Calculations on the platinum interstitial (Pt(i)) in cubic BP with DD-RSH-CAM (remark: a lower state may be missing; a further charge may be stable; a charge may not be stable; this method missed its lab check) yield a highest stable defect charge state of 2 e.

With ωB97M-V/SMD//B3LYP-D4, we obtain for hydrolytic Si–O bond scission by water alone in aqueous SiF3-OHf(OH)3 (a molecular model of hafnium silicate) (3 further explicit waters, in pure water, associative path) (remark: this method missed its lab check; the metal has fewer neighbors than in many solids, so may react far more easily than its film; the metal may hold too few waters; forms with a further bridge, which can be much lower, were left out) an activation free energy at 25 °C (largest rise from the reactants or any earlier minimum) of 45.1 kJ mol⁻¹ and a log₁₀(k_TST/s⁻¹) per bond (pure H₂O, 25 °C) of 4.9.

Calculations on the reactant complex of the gas-phase oxidative addition Rh(MeCp) + CH3OH → RhH(CH3O)(MeCp) (triplet) with ωB97X-D3(BJ) yield a S − S(separated reactants) at 298 K and 1 bar of -139.6 J/(mol K), a Hirshfeld fragment charge (first reactant) of -0.17 e and a net unpaired spin population on the atoms from the first reactant of 1.95.

With LAK on r²SCAN geometries, we obtain for a Zn atom (bonded to 5 O at 2.02 to 2.35 Å) in amorphous indium gallium zinc oxide with an atomic ratio of In:Ga:Zn = 5:1:6 (defect-free, quenched sample 5) (remark: such values missed their lab check; a learned potential made the glass; the sign means little, as η is near 1) a zinc-67 quadrupolar coupling C_Q of -14.2 MHz.